First-principles data

[hybrid DFT (HSE06)] wurtzite GaN (space group P63mc), Au on Ga's site (remark: spin-orbit coupling matters here, and is left out; less sure for a partly filled d or f shell; the host's gap may be too narrow): (0/+) charge transition level above the VBM = 0.83 eV, (0/+) charge transition level below the CBM = 2.38 eV, (-/0) charge transition level above the VBM = 1.55 eV, (-/0) charge transition level below the CBM = 1.67 eV, (2-/-) charge transition level above the VBM = 2.20 eV, (2-/-) charge transition level below the CBM = 1.01 eV
[LAK on r²SCAN geometries] amorphous InGaZnO_x (In/Ga/Zn molar ratio 2/1/1), O atom (bonded to 2 In, 1 Ga and 1 Zn at 1.93 to 2.16 Å) (the higher in coupling of 2 such), defect-free, quenched sample 2 (remark: such values missed their lab check; a learned potential made the glass; the sign means little, as η is near 1): ¹⁷O quadrupole coupling constant (C_Q) = 0.92 MHz
[r²SCAN+rVV10] amorphous HfO₂ film surface with an areal OH density of 6.7/nm², reaction O-[C3H9Si]* + Hf(OtBu)4 → O-Hf(OtBu)3* + [C3H9Si]OtBu (Hf(OtBu)4 = tetrakis(tert-butoxo)hafnium) at a full inhibitor layer of (dimethylamino)trimethylsilane (bound by SiMe3(NMe2) + H* → SiC3H9* + C2H7N; 2.5 per nm²), 1.19 nm² cell (remark: one patch of a glass that a learned potential made): transition-state Si-O distance of the reacting pairs, shorter of the two = 1.78 Å, longer reacting Si-O distance at the transition state = 2.31 Å, transition-state Hf-O distance of the reacting pairs, shorter of the two = 2.08 Å, longer reacting Hf-O distance at the transition state = 2.36 Å
[harmonic transition-state theory on optB88-vdW//rev-vdW-DF2] IrF₆* → IrF₅* + F* on Ir(111) already carrying 7.8 × 10¹⁴ Si adatoms/cm², 1.03 nm² cell (remark: the same calculation in rev-vdW-DF2 missed its lab check on clean surfaces' barriers; the surface itself rearranges; an adsorbed state may be short-lived; it may split as it lands; may be too fast, as any rise to the separated fragments isn't counted; further bonds break past the saddle): base-10 logarithm of the forward reaction rate constant in s⁻¹ at 200 °C = 12.6, base-10 logarithm of the forward reaction rate constant in s⁻¹ at 300 °C = 12.6, base-10 logarithm of the forward reaction rate constant in s⁻¹ at 400 °C = 12.6
[RPBE ΔSCF on r²SCAN+rVV10 geometries] adsorbate-free Co (0001) facet, surface Co atom (bonded to 9 Co, and to As of the adsorbate; level with the adsorbate-free surface's top heavy atom; one of 2 alike) beside reacted AsH3 (split into As (on Co) and 3 × H (on Co)), coverage 1.19 per nm² (remark: its lab check passed, but had no case like this; other products may be lower; about the mean of a spin-split line): Co 2p3/2 CLS relative to the substrate component = -0.07 eV
[transition-state theory on rev-vdW-DF2//r²SCAN+rVV10] amorphous SiO₂ film surface with an areal OH density of 4.1/nm², reaction O-H* + HfCp(NMe2)3 → O-Hf(C5H5)(NMe2)2* + HNMe2 (HfCp(NMe2)3 = (cyclopentadienyl)tris(dimethylamido)hafnium) at a full inhibitor layer of butyltrihydroxysilane (bound by Si(nBu)(OH)3 + H* → SiC4H11O2* + H2O; 2.8 per nm²), less one molecule per cell,, 1.45 nm² cell, gas at 10 Pa (remark: not checked against measurements; one patch of a glass that a learned potential made; the slab has a lower form; with estimated vibrations): common logarithm of the net per-site reaction rate in s⁻¹ at 150 °C, competition from other reactions ignored = 3.9, common logarithm of the net per-site reaction rate in s⁻¹ at 250 °C, competition from other reactions ignored = 2.5, common logarithm of the net per-site reaction rate in s⁻¹ at 350 °C, competition from other reactions ignored = 1.2
[DD-PBE0 on HSE06 geometries] m-zirconia, substitutional carbon on the oxygen site, charge -1, spin 1/2, on the O site with 4 Zr at a mean 2.21 Å, about C1 symmetry, nucleus: O with 4 Zr at 2.16 to 2.25 Å, 2.69 Å from the atom with the most spin (remark: this charge is never the stable one): Fermi contact hyperfine coupling a_iso of ¹⁷O = -8.69 MHz, ¹⁷O dipolar hyperfine coupling T (A∥ = a_iso + 2T) = -5.10 MHz, ¹⁷O quadrupole coupling constant = -0.73 MHz, net spin within the atom's Voronoi cell = 0.032 electrons
[ωB97M(2) with measured sublimation enthalpies] reaction Ru(dmbd)(CO)3(g) + 17/2 O2(g) → Ru(s) + 6 CO2(g) + 3 CO(g) + 5 H2O(g), dmbd: 2,3-dimethylbutadiene (remark: the same calculation in ωB97M-V missed its lab check): ΔHr at 298 K = -34.48 eV
[DFT (r2SCAN)] amorphous InGaZnO4 (cooled at 3 K/ps), O atom (bonded to 1 In and 3 Zn; 3.50 Å from the defect) at an O vacancy (charge 0; the missing O was bonded to 1 In, 1 Ga and 2 Zn; nearest metals Ga at 1.7 Å, Zn at 1.7 Å, In at 2.6 Å, Zn at 2.8 Å and Ga at 3.7 Å) (remark: not checked against measurements; a learned potential made the glass; with the core hole its sign may differ): initial-state ΔBE(O 1s) vs. the O mean in the defect-free film = 0.08 eV, initial-state O 1s core-level shift (CLS) from the same atom's binding energy in the pristine structure = -0.14 eV
[CCSD(T)//PBE0-D3(BJ)] gas-phase reaction CH3CH(CH3)CH(CH3)CH3 → CH3CH(CH3)CHCH3 + CH3 (remark: not checked against measurements): ΔrH(298 K) = 361.8 kJ mol⁻¹
[harmonic transition-state theory on optB88-vdW//rev-vdW-DF2] the reaction Hf(NH)I3* → Hf(HI)NI2* on Hf/N-terminated HfN(100) (remark: the same calculation in rev-vdW-DF2 missed its lab check on barriers; the program warned about an electronic state): base-10 logarithm of the forward reaction rate constant in s⁻¹ at 200 °C = -20.1, base-10 logarithm of the forward reaction rate constant in s⁻¹ at 300 °C = -14.2, base-10 logarithm of the forward reaction rate constant in s⁻¹ at 400 °C = -10.0, log10 of the reverse rate coefficient in s⁻¹ at 300 °C = 11.2
[DFT (PBEsol)] polar orthorhombic (Pca21) Hf0.5Zr0.5O2 with Y on 6.25% of the cation sites, Sc on 6.25% of the cation sites and compensating vacancies on 3.12% of the O sites, stress-free, one quasi-random Hf14Zr14Y2Sc2O62 cell, uniform polarization reversal through the tetragonal structure (remark: the same calculation in r2SCAN+rVV10 missed its lab check; the polar phase is strongly distorted; probably an upper bound; real films switch at far lower fields): forward intrinsic coercive field (maximum-slope estimate from the switching path) = 6.0 MV/cm, backward-switching intrinsic Ec, from the steepest gradient of the energy–polarization path = 4.4 MV/cm